| compound | case | functional | remark | quadrupole coupling C_Q of ¹⁷O [MHz] |
|---|---|---|---|---|
| amorphous In-Ga-Zn oxide (In:Ga:Zn = 3:2:1) | O atom (bonded to 1 In, 1 Ga and 1 Zn; 3.52 Å from the defect) at an O vacancy (charge +2; the missing O was bonded to 1 In, 2 Ga and 1 Zn; nearest metals In at 2.3 Å, Zn at 2.4 Å, Ga at 2.6 Å, Ga at 2.7 Å and Ga at 3.1 Å) | LAK on r²SCAN geometries | such values missed their lab check; a learned potential made the glass | 5.35 |
| amorphous In-Zn oxide (In:Zn = 1:2) | O atom (bonded to 1 In and 3 Zn; 3.66 Å from the defect) at interstitial H (charge +1; as a hydroxyl; nearest metals Zn at 2.2 Å, In at 2.5 Å, In at 2.7 Å, Zn at 2.8 Å and Zn at 2.9 Å) | HSE06 on r²SCAN geometries | such values missed their lab check; a learned potential made the glass | -2.20 |